Formula; Case; Theory; Remark; Result
bare, unpassivated (101) surface of the anatase polymorph of TiO₂; "surface Ti atom (bonded to 5 O, and to Cl of the adsorbate; 0.7 Å below the adsorbate-free surface's top heavy atom; one of 3 alike) beside the adsorbed product of the step MoO2Cl* → MoO2* + Cl* (earlier: MoO2Cl2 dissociates at its bond to Cl), coverage 0.86 per nm²"; r2SCAN on r2SCAN+rVV10 geometries; the product may have lower forms; "Bader charge of Ti (ground state) 2.30 e; Bader charge of Ti (with the core hole, counting its charge) 2.07 e; range of the initial-state Ti 2p3/2 shifts over the like atoms (highest less lowest) 0.08 eV"
clean C54 TiSi₂(001) surface; "surface Ti atom (bonded to 7 Si, and to O and N of the adsorbate; 0.1 Å above the adsorbate-free surface's top heavy atom) beside intact adsorbed N2O, coverage 0.64 per nm²"; r2SCAN on r2SCAN+rVV10 geometries; "the thin slab distorts; the surface is metastable, as it has a lower form; at best metastable, as a reacted form is lower"; "Bader charge of Ti (ground state) 1.46 e; Bader charge of Ti (with the core hole, counting its charge) 1.06 e"
monoclinic HfO2(010) between TiN(001) electrodes with 3.7 more O per nm²; "Ti atom (bonded to 1 O at 2.00 Å and 5 N at 2.03 to 2.22 Å; in the electrode's outer plane) in a stack"; r2SCAN meta-GGA; one small model of the interface; Bader charge of Ti (ground state) 2.02 e
TiN(111) with a mixed O/OH termination (O:OH = 2:1) filling all sites of the next N layer; "surface Ti atom (bonded to 3 O, and to 3 F and Mo of the adsorbate; 1.0 Å above the adsorbate-free surface's top heavy atom) beside intact adsorbed MoF6, coverage 1.08 per nm²"; r2SCAN on r2SCAN+rVV10 geometries; "an idealized termination; may be in another magnetic state; a bond of the surface opens"; "Bader charge of Ti (ground state) 2.11 e; Bader charge of Ti (with the core hole, counting its charge) 1.68 e; local spin moment of Ti (ground state) 0.00 μB; local spin moment of Ti (with the core hole) 1.99 μB"